formula; space group; case; lab value; method; result
Ru2CoNi2Al3; No. 160; ε = +3% along [1-100], all other strain components zero; -; PBEsol; net magnetization 0.3 Bohr magnetons per atom
trilead tetraoxide; No. 55; +1% equibiaxial strain in (001); unstrained Pb3O4 (P42/mbc): density = 8.73 g/cm³ (red lead pigment); HSE06; "unit cell dimension a 7.214 angstrom; b-axis length 10.04 angstrom; c lattice constant 3.429 angstrom; theoretical density 9.163 g/cm³; mean NN distance 2.206 angstrom; d_min(Pb–first shell) 2.150 angstrom"
KYIn2Cl6; No. 146; -; -; MACE-MPA-0 (machine-learned potential); "elastic modulus C44 4.61 GPa; Hill-averaged Poisson ratio 0.377; longitudinal sound velocity vl (polycrystalline) 2.440 km/s; polycrystalline transverse sound velocity 1.084 km/s; Debye temperature from elastic wave velocities 111.1 K"
L10 VRh; -; shear strain of +2.25% between the [110] and [001] directions; -; HSE06; theoretical band-gap energy 0.0 eV
Mg2CuAl; P63/mmc; -; -; AM05; formation energy per atom 0.0 eV/atom
SrCaNI; P-6m2; -; -; HSE06; theoretical band-gap energy 3.1 eV
VMn2Si; No. 123; +3% equibiaxial strain in (001); -; LDA; "electronic density of states near the Fermi level (within about 0.2 eV) 0.880 states/eV per atom; mean Fermi speed 2.375 10⁵ m/s; spin polarization near the Fermi level -32.20 %; maximum atom-resolved spin moment 0.434 μ_B"
Fe7Co2; No. 164; +1% equibiaxial strain in (0001); -; PBEsol+DMFT; "max. long-lived d moment (PM state) 2.061 μ_B; max. d-shell μ_inst 2.481 μ_B"